Simulation summary

[DFT (r2SCAN)] amorphous multicomponent oxide with In, Ga and Zn cations in a mole ratio of 5:1:6, O atom (bonded to 1 In, 1 Ga and 1 Zn; 3.61 Å from the defect) at interstitial H (charge -1; as a hydroxyl; nearest metals Zn at 2.1 Å, In at 2.4 Å, Zn at 2.5 Å, Zn at 2.6 Å and Zn at 2.9 Å) (remark: such values missed their lab check; a learned potential made the glass; the structure isn't a minimum in HSE06; it may ionize in a larger cell; metals trap two of the electrons, and in HSE06 such forms are almost never as stable as charge +1; includes a lasting rearrangement of the glass): ¹⁷O NMR quadrupolar coupling parameter C_Q = 5.22 MHz, quadrupole asymmetry parameter η = 0.20
[DFT (PBEsol)] perovskite BaTiO3 with 5 Hf for Ti in 8 formula units, one quasi-random cell, stress-free, space group Amm2, pseudocubic axes a ≤ b ≤ c, single domain at 0 K and fixed strain (remark: the same calculation in r2SCAN+rVV10 missed its lab check; the cell is polar, so this may be a frozen ferroelectric's response; its symmetry isn't settled): smallest eigenvalue of the static dielectric tensor = 52.8, median eigenvalue of the static permittivity tensor ε_s = 58.7, largest principal static dielectric constant = 76.4
[HSE06 on r2SCAN+rVV10 geometries] a free-standing (100) film of 6 cation layers cut from tetragonal (P42/nmc) ZrO2, indexed on a 3.6 × 3.6 × 5.2 Å cell, bare (remark: not checked against measurements; the film left that phase as it relaxed, and what it became depends on the search): surface excess energy per unit area relative to the parent crystal, averaged over both sides = 1.127 J/m2, excess energy over the monoclinic bulk crystal (space group P21/c) = 534.1 meV per cation, absolute vacuum-level difference between the two surfaces = 0.00 eV
[a collision-limit estimate on ωB97M(2)//PBE0-D3(BJ)] gas-phase reaction SbCl2(NEtMe) → SbCl2 + NEtMe (remark: not checked against measurements): log10(k∞,max/s⁻¹) at 200 °C = -7.3, log10(k∞,max/s⁻¹) at 300 °C = -2.6, log10(k∞,max/s⁻¹) at 400 °C = 0.7
[r2SCAN+rVV10] cation-codoped polar orthorhombic ZrO₂ containing Al (6.25% of cation sites) and Ta (6.25% of cation sites), (001) film with ε_xx = ε_yy = -2% in the film plane, one quasirandom Zr₂₈Al₂Ta₂O₆₄ supercell, monodomain, index 1 for the long axis, index 3 for the polarization direction relative to fluorite: clamped-ion component C33 of the elastic tensor = 444 GPa
[LAK] AlB2-type ScB₂ (#191) (remark: not checked against measurements): a-axis ρ₀λ figure of merit in the constant-mean-free-path approximation = 10.2 ×10⁻¹⁶ Ω m², c-axis ρ₀λ figure of merit in the constant-mean-free-path approximation = 12.1 ×10⁻¹⁶ Ω m², ρλ averaged over directions at constant λ = 10.8 ×10⁻¹⁶ Ω m²
[DFT (r2SCAN)] antipolar Pbca HfO₂ co-doped with 6.25% Y and 3.12% Si on the cation sublattice and charge-compensated by 1.56% vacancies on the O sublattice, fully relaxed Hf₂₉Y₂SiO₆₃ supercell, one special quasi-random structure (remark: not checked against measurements): shortest lattice parameter of the pseudocubic cell = 5.031 Å, b_pc (a_pc ≤ b_pc ≤ c_pc) = 5.086 Å, longest pseudocubic lattice parameter = 5.228 Å
[hybrid DFT (HSE06)] h-BN (P63/mmc), Rh on B's site (remark: less sure for a partly filled d or f shell; a charge may not be stable; the host's gap may be too narrow): charge-state transition level (2−/3−) referenced to the VBM = 5.25 eV, charge-state transition level (2−/3−) under the CBM = 0.26 eV
[r2SCAN-D4//ωB97X-D3(BJ)] gaseous GeBr2I, name: dibromoiodogermyl radical (remark: not checked against measurements; probably a little low, as the bonds to iodine come out too short): vertical first electron affinity = 2.88 eV, VDE (anion) = 4.03 eV
[scalar-relativistic Hartree-Fock] free pair of neutral neon and calcium atoms, lowest electronic state found, unrestricted calculation (remark: unlike r2SCAN's): number of spin-up minus spin-down electrons with the atoms 0.35 Å apart = 2, number of spin-up minus spin-down electrons with the atoms 0.9 Å apart = 2
[a collision-limit estimate on ωB97M-V//PBE0-D3(BJ) with Lindemann falloff] gas-phase reaction Co(EtCp)2 → Co(cyclo[C(CH2)CHCHCHCH])(EtCp) + CH3 (remark: not checked against measurements; a ground state's spin is unsure): log10(k_max / s⁻¹) at 300 °C in 100 Pa N₂, with k_max an upper bound on the rate constant = -8.6
[DFT (LDA)] dual cation-doped m-ZrO₂ (P21/c) with Y on 3.12% and Sc on 3.12% of cation sites and charge-compensating vacancies on 1.56% of O sites, fully relaxed Zr₃₀YScO₆₃ supercell, one special quasi-random structure: tr(ε^S)/3 (static, relative) = 19.1, lowest principal clamped static permittivity ε^S = 15.9, middle principal static relative permittivity at fixed strain = 19.9, maximum principal value of the clamped static dielectric tensor (constant strain) = 21.6